| formula | symmetry | functional | result |
|---|---|---|---|
| GaCd₃BiO₆ | No. 160 | r²SCAN shifted to the HSE06 gap | ordinary index no at 589 nm (E ⊥ c) 2.32; refractive index nc at 589 nm 2.26 |
| NaClO2·3H2O | P-1 | r²SCAN+rVV10 shifted to the HSE06 gap | refractive index at 589 nm nearly normal to the ac plane 1.46; 589 nm refractive index for polarization 43° off the c-axis 1.50; refractive index at 589 nm in a direction 39° from the a axis 1.62 |
| In₆IBr₅ | No. 12 | r²SCAN+rVV10 shifted to the HSE06 gap | refractive index at 589 nm in a direction 4° from the a axis 3.10; b-axis refractive index at 589 nm 3.13; refractive index at 589 nm approximately along c* 3.27 |
| C₁₁H₂₁N₃ | No. 9 | r²SCAN+rVV10 shifted to the HSE06 gap | 589 nm refractive index for polarization 26° off the c-axis 1.63; b-axis refractive index at 589 nm 1.66; refractive index at 589 nm in a direction 29° from the a axis 1.72 |
| C₁₈H₂₄CuN₁₂O₁₀V₂ | No. 2 | r²SCAN+rVV10 shifted to the HSE06 gap | n(589 nm) at 45° from the b axis 1.69; refractive index at 589 nm in a direction 43° from the a axis 1.74; 589 nm refractive index for polarization 17° off the c-axis 1.75 |
| Np₂O₅Cl₄ | No. 2 | r²SCAN shifted to the HSE06 gap+SOC | refractive index at 589 nm in a direction 35° from the a axis 2.05; 589 nm refractive index for polarization 17° off the c-axis 2.73; n(589 nm) at 48° from the b axis 3.21 |
| ZnIn2Se4 | I-4 | r²SCAN+rVV10 shifted to the HSE06 gap | ordinary index no at 589 nm (E ⊥ c) 2.97; refractive index nc at 589 nm 2.92 |
| Rb₂LiLaB₂O₆ | No. 14 | r²SCAN shifted to the HSE06 gap | 589 nm refractive index for polarization 18° off the c-axis 1.66; b-axis refractive index at 589 nm 1.67; refractive index at 589 nm in a direction 17° from the a axis 1.68 |